Computed values

At the DFT (r2SCAN) level, FeRh2Ir5 (I4/mmm) shows a Fe 3d PDOS per atom integrated over occupied states of 6.5, an E_F-referenced center of mass of the occupied Fe 3d partial DOS of -3.54 eV, a Rh 4d PDOS per atom integrated over occupied states of 8.1, an E_F-referenced center of mass of the occupied Rh 4d partial DOS of -3.35 eV, an Ir 5d PDOS per atom integrated over occupied states of 7.9 and an E_F-referenced center of mass of the occupied Ir 5d partial DOS of -3.63 eV.
According to r2SCAN+rVV10, C2H14F4O5SZr (P-1) has an O 2p PDOS per atom integrated over occupied states of 5.0, a band center ε_2p − E_VBM of occupied O states of -3.78 eV, a S 3p PDOS per atom integrated over occupied states of 2.6, a band center ε_3p − E_VBM of occupied S states of -3.96 eV, a F 2p PDOS per atom integrated over occupied states of 5.6 and a band center ε_2p − E_VBM of occupied F states of -3.25 eV.
At the DFT (r2SCAN) level, Na2SrPaF8 (I-4m2) shows a Pa 6d PDOS per atom integrated over occupied states of 1.1, a band center ε_6d − E_VBM of occupied Pa states of -7.57 eV, a Pa 5f PDOS per atom integrated over occupied states of 1.6, a band center ε_5f − E_VBM of occupied Pa states of -2.62 eV, a F 2p PDOS per atom integrated over occupied states of 5.6 and a band center ε_2p − E_VBM of occupied F states of -6.53 eV.
According to r2SCAN+rVV10, La2SbP (P4/mmm) has a La 5d PDOS per atom integrated over occupied states of 1.9, a La 4f PDOS per atom integrated over occupied states of 0.2, an E_F-referenced center of mass of the occupied La 4f partial DOS of -1.16 eV, a Sb 5s PDOS per atom integrated over occupied states of 1.5, an E_F-referenced center of mass of the occupied Sb 5s partial DOS of -8.47 eV and a Sb 5p PDOS per atom integrated over occupied states of 3.8.